Simulation summary

formula, space group, case, theory, remark, computed band gap [eV], observed
stannite Cu2CdGeSe4, I-42m, "uniaxially strained by +1.6% along [100], zero transverse strain", HSE12s, -, 1.1, "unstrained Cu2CdGeSe4 (α, stannite type, I-42m): band gap = 1.29 eV"
tetragonal TlO, I4/mmm, same cell size and shape as InO, MS2, -, 0.0, -
orthorhombic IrAsTe, Pmn21, +2% biaxial (100) strain at constant perpendicular cell length, HSE, -, 0.5, -
tetragonal NaAgCdSiO4, I-4, -, GW (G0W0@r²SCAN), -, 2.7, -
orthorhombic YSc2InN4, Pmmm, under biaxial strain of +1.5% in the (010) plane, WC, -, 0.6, -
monoclinic Sr2YSbO6, C2/m, same cell size and shape as Sr2ScSbO6, GW (G0W0@HSE06), -, 7.3, -
rhombohedral SnGe3Si2N8, R3m, -, WC, -, 2.1, -
orthorhombic TaNb2Au6Ga3, Cmmm, -, HSE03, -, 0.0, -
tetragonal Rb4SSe, P4/mmm, -, r²SCAN, -, 2.3, -
rhombohedral YZrSb2, R-3m, -, optB88-vdW, -, 0.0, -
tetragonal Ti4RhAg, P4/mmm, -, r²SCAN+SOC, -, 0.0, -
orthorhombic MoPt2, Immm, "uniaxially strained by -1.5% along [100], zero transverse strain", GGA-PBEsol, -, 0.0, -
trigonal AgLi2LaP2, P-3m1, -, HSE, -, 0.8, -
monoclinic Mg2ZnCdTe4, Pm, under biaxial strain of -1.2% in the (001) plane, HSE, -, 2.4, -
triclinic FeNbVO6, P1, -, PBEsol+DMFT, -, 0.9, -
tetragonal Cs2MgBr4, I4/mmm, -, HISS, -, 5.5, -
tetragonal TiPt5P, P4/mmm, same cell size and shape as ScPt5P, OFR2, -, 0.0, -
tetragonal BaCu2O2, I41/amd, shear strain of +3% between the [100] and [001] directions, HSE, -, 2.6, -
monoclinic InGa4AlNAs5, Cm, same cell size and shape as InGa4AlNP5, HSE, -, 0.3, -
orthorhombic SiC, Imm2, under biaxial strain of -1.5% in the (001) plane, GLLB-SC, -, 0.8, "unstrained SiC (2H, P63mc): band gap = 3.33 eV (indirect)"
orthorhombic Ca2Ag3, Immm, -, optB88-vdW, -, 0.0, -
monoclinic Y2In2Se5S, Cm, under uniaxial strain of -4.5% in the [001] direction, DD-RSH-CAM, -, 1.5, -
monoclinic PtPdSe4, P21/c, under biaxial strain of +1.5% in the (001) plane, GGA-PBEsol, doubtful: the gap is so narrow that the bands may be crossed or inverted, 0.0, -
hexagonal Ta3AlC2, P63/mmc, "uniaxially strained by +1.5% along [1-100], zero transverse strain", HSE, -, 0.0, -